First-principles data

1. AsSe3Te2Y6 (No. 12): r2SCAN+rVV10 ratio of absorption cross-section to particle volume for a small sphere suspended in water at wavelengths of 400 to 700 nm 26 μm²/μm³, ratio of absorption cross-section to particle volume for a small sphere suspended in water at wavelengths of 700 to 1350 nm 13 μm²/μm³
2. Ge2Ru3Ta (No. 123): r²SCAN bulk modulus 245 GPa
3. Ba2Co2F11Y (No. 145): r2SCAN+U nearest-neighbour bond length d(Co–F) 1.96 angstrom, nearest-neighbour bond length d(Y–F) 2.12 angstrom, nearest-neighbour bond length d(Ba–F) 2.58 angstrom
4. C10H11N3OS (P-1): r2SCAN+rVV10 theoretical band gap 2.86 eV